DFT results

crystal; symmetry; case; theory; remark; E_f [eV]
Zn2Mg2Sr; I4/mmm, #139; neutral N_i defect, pure-element reservoirs, 25-atom supercell; HSE06; doubtful: it includes the strain energy of another functional's geometry; -0.45
SnZnO3; R32, #155; neutral H_i defect, pure-element reservoirs, 40-atom supercell; r2SCAN; -; 1.33
CuCaO2; Cmmm, #65; neutral V_Cu defect (10-fold site), pure-element reservoirs, 32-atom supercell; r²SCAN+D4; -; -0.25
Al2TiSr3O9; P-3m1, #164; neutral V_O defect (next to 2 Al), pure-element reservoirs, 45-atom supercell; MACE-MPA-0 (machine-learned potential); -; 0.47
GaBa2AsP; Pmmn, #59; neutral Ga_As defect, pure-element reservoirs, 30-atom supercell; WC; doubtful: it includes the strain energy of another functional's geometry; 1.99
CrAsSe; Pca21, #29; neutral Cr_Se defect, pure-element reservoirs, 24-atom supercell; HSE06; doubtful: it includes the strain energy of another functional's geometry; 4.07
SnZrScC; P-3m1, #164; neutral V_C defect (next to 6 Zr), pure-element reservoirs, 32-atom supercell; HSE06; doubtful: it includes the strain energy of another functional's geometry; 3.33
In8Mg3Ca3; C2/m, #12; neutral V_Mg defect (next to 6 In and 2 Mg), pure-element reservoirs, 28-atom supercell; GAM; doubtful: it includes the strain energy of another functional's geometry; 0.41
Al2PdPtCa; P4/nmm, #129; neutral V_Ca defect, pure-element reservoirs, 40-atom supercell; PET-OMat-S (machine-learned potential); -; 2.87
Al2S2Se; I41md; neutral Se-on-S antisite, 40-atom cell, from the pure elements; PBEsol; -; 0.48
Pt3V2Se5Te5; P1, #1; neutral Te_i defect, pure-element reservoirs, 30-atom supercell; HSE06+D3(BJ); doubtful: it includes the strain energy of another functional's geometry; 1.97
Sn4ZnCo2; R-3m, #166; neutral Zn_Sn defect (9-fold site), pure-element reservoirs, 28-atom supercell; MACE-MPA-0 (machine-learned potential); -; 0.47